Simulation summary

bare Cu(111), surface Cu atom (bonded to 9 Cu, and to I of the adsorbate; 0.1 Å above the adsorbate-free surface's top heavy atom) beside intact adsorbed HI, coverage 1.14 per nm² by RPBE ΔSCF on r2SCAN+rVV10 geometries (remark: its lab check passed, but had no case like this; at best metastable, as a reacted form is lower) => Cu 2p3/2 binding energy (referenced to the Fermi level, calibrated to one measured line) 932.74 eV, Cu 2p3/2 CLS relative to the substrate component -0.07 eV
a-InGaZnO (In:Ga:Zn = 3:2:1), O atom (bonded to 2 In and 1 Ga; to 3 In and 1 Ga without the defect; 3.84 Å from the defect) at an O vacancy (charge +2; the missing O was bonded to 2 In, 1 Ga and 1 Zn; nearest metals In at 2.3 Å, In at 2.3 Å, Ga at 2.3 Å, Zn at 2.4 Å and Ga at 3.6 Å) by LAK on r2SCAN geometries (remark: such values missed their lab check; a learned potential made the glass; includes a lasting rearrangement of the glass) => ¹⁷O NMR quadrupolar coupling parameter C_Q 3.56 MHz
Rh(C2H4)2(acac) + H2S → RhH(C2H4)2(acac)(SH) (gas phase, oxidative addition), acac: acetylacetonate by transition-state theory with Eckart tunneling on PW6B95-D3(BJ)//ωB97X-D3(BJ) (remark: the same calculation in ωB97M-V missed its lab check on rates; may be far slower at low pressure) => log10 rate constant (cm3 molecule-1 s-1, 100 °C, high-P limit) -23.1, log10 rate constant (cm3 molecule-1 s-1, 200 °C, high-P limit) -21.0, log10 rate constant (cm3 molecule-1 s-1, 300 °C, high-P limit) -19.6, log10 rate constant (cm3 molecule-1 s-1, 400 °C, high-P limit) -18.5
4H-SiC:Se (P63mc, [Se] = 3.0×10²¹ cm⁻³, 6.25% of Si sites), periodic array of neutral dopants, site beside 4 C (quasi-cubic), at the undoped r2SCAN lattice, site symmetry m, no spin-orbit coupling by TASK on r2SCAN geometries (remark: not checked against measurements; another form is close in energy, and other methods may prefer it) => doping-induced shift of the lowest sublevel of the split valence band edge -0.090 eV, spectral weight (SW) of the lowest of the levels split from the top of the valence band 44 %, doping shift ΔE_v of the second-lowest-energy component of the split VB edge 0.035 eV, share of the valence-band-edge spectral weight in the second-lowest split level 38 %
non-crystalline In-Ga oxide of metal composition In:Ga = 1:1, O atom (bonded to 3 Ga; 2.98 Å from the defect) at interstitial H (charge +1; as a hydroxyl; nearest metals Ga at 2.5 Å, In at 2.6 Å, Ga at 2.6 Å, Ga at 2.7 Å and In at 2.8 Å) by r2SCAN meta-GGA (remark: such values missed their lab check; a learned potential made the glass; includes a lasting rearrangement of the glass) => ¹⁷O NMR quadrupolar coupling parameter C_Q 5.38 MHz, η (EFG) 0.45
HfO2 (hafnium dioxide) (Pca21), La_Hf center, net spin 3 μB at charge +2 and 2 μB at charge +1 by DD-r2SCAN (remark: the same atoms are lower as another defect; the spin is unsure) => ΔQ in the one-dimensional configuration coordinate diagram (+2/+1) 3.23 amu^½ Å, maximum atomic displacement between charge states +2 and +1 0.28 angstrom
bulk CdTe (F-43m) in which 3.12% of the cadmium sites are occupied by copper (impurity density 4.5×10²⁰ cm⁻³), periodic array of neutral dopants, at the undoped r2SCAN+rVV10 lattice, no spin-orbit coupling by TASK on r2SCAN geometries (remark: the same calculation in HSE06 missed its lab check; the mass is rough, as the band is strongly mixed) => optical effective mass of holes m*_opt 0.726 mₑ, intraband plasma frequency 0.926 eV
KNbO3 (perovskite), (110) film at 0% biaxial strain, space group R3m by DD-PBE0 on r2SCAN+rVV10 geometries (remark: not checked against measurements; one mode may be slightly unstable) => computed bandgap energy 3.8 eV
crystalline GaAlAs2 (P-4m2) with 6.8×10²⁰ cm⁻³ of Zn impurities at 6.25% Ga-site occupancy, ordered alloy, periodic array of neutral dopants, at the undoped r2SCAN lattice, no spin-orbit coupling by HSE06 on r2SCAN geometries (remark: not checked against measurements) => Fermi level position below the valence band maximum 0.195 eV, height of the conduction-band minimum (CBM) above the Fermi energy 1.992 eV
decomposition of chemisorbed or physisorbed CH2CNH to surface-bound CH2CN and H on Co/Si-terminated CoSi2(110) by RPBE//rev-vdW-DF2 => activation energy from the adsorbed reactant 1.32 eV, energy of the activated complex relative to the reactant in the gas phase -0.20 eV
Co on the Cu sublattice at the coincidence-matched interface of Al-terminated θ-CuAl2(001) and bilayer graphene, one solute atom per 1.08 nm², matched at 3:20 surface cells, rotated by 15°, graphene strained by 3.5% and -0.4% by rev-vdW-DF2 (remark: not checked against measurements; an idealized interface, with no sites tried inside the graphene) => E_seg,min (from a substitutional site in bulk CuAl2, negative if bound) -0.10 eV
gaseous CCl4, name: carbon tetrachloride by binary-encounter-Bethe (BEB) theory on G0W0 levels//ωB97X-D3(BJ) (remark: this method missed its lab check) => peak value of the total electron ionisation cross-section Q_ion 15.0 Å²